Calculated properties

| compound | space group | case | functional | result |
|---|---|---|---|---|
| TaRh3Co3Al | Amm2 | - | DFT-LDA | average DOS within approximately ±0.2 eV of the Fermi level 0.987 states/eV per atom |
| TaCu3 | Fm-3m | - | rSCAN | average DOS within approximately ±0.2 eV of the Fermi level 0.350 states/eV per atom; Fermi velocity averaged over the Fermi surface 4.804 10⁵ m/s |
| Rh3Cu2 | R-3m | - | r2SCAN meta-GGA | average DOS within approximately ±0.2 eV of the Fermi level 1.018 states/eV per atom |
| CoNiV2As4 | P-3m1 | on the lattice of CoNiV2P4 | r2SCAN meta-GGA | average DOS within approximately ±0.2 eV of the Fermi level 0.490 states/eV per atom |
| Ni4FeGa5 | P4/mmm | on the lattice of Ru4FeGa5 | r2SCAN meta-GGA | average DOS within approximately ±0.2 eV of the Fermi level 0.520 states/eV per atom |
| AuNi5 | C2/m | at 16 GPa | DFT (PBEsol) | average DOS within approximately ±0.2 eV of the Fermi level 1.559 states/eV per atom; spin polarization near the Fermi level -76.96 %; highest spin magnetic moment among all atomic sites 0.666 μ_B |
| Fe3CoMnNi | P4mm | biaxially strained by -0.8% in the (001) plane | DFT (PBEsol) | average DOS within approximately ±0.2 eV of the Fermi level 1.341 states/eV per atom; spin polarization near the Fermi level -26.32 %; highest spin magnetic moment among all atomic sites 2.701 μ_B; E_strain 0.486 meV/atom; average in-plane stress (tensile positive) -0.655 GPa |
| HfZr3Sb2P2 | P3m1 | -1.5% biaxial strain in the (10-10) plane | DFT (PBEsol) | average DOS within approximately ±0.2 eV of the Fermi level 0.231 states/eV per atom; E_strain 6.140 meV/atom; average in-plane stress (tensile positive) -3.299 GPa |